HSE06+D3(BJ) predicts that Pb(Sb) (next to 4 Se and 2 Te) in Bi4Sb2Se4Te5 (No. 1) (substituted fraction x = 1/4) has a calculated largest gap near E_F of 0.385 eV and a calculated gap between the highest occupied and lowest unoccupied levels of 0.000 eV.